{"formula": "niobium-doped β-Ga2O3 (C2/m) at a doping level of 9.5×10²⁰ cm⁻³ (2.5% of the gallium sites)", "case": "periodic supercell, dopant charge state q = 0, site next to 6 O, undoped r2SCAN cell parameters, site point group m, SOC not included", "xc": "r2SCAN", "remark": "not checked against measurements; dopant states pin the Fermi level, so the carrier count is an estimate", "mean energy of the second-lowest majority-spin Nb d level in the conduction band (above the valence band edge) [eV]": 4.13, "bottom of the second-lowest majority-spin Nb d level in the conduction band (above the valence band edge) [eV]": 4.12, "top of the second-lowest majority-spin Nb d level in the conduction band (above the valence band edge) [eV]": 4.14, "filling of the second-lowest majority-spin Nb d level in the conduction band [%]": 0.0, "share on Nb of the second-lowest majority-spin Nb d level in the conduction band [%]": 76}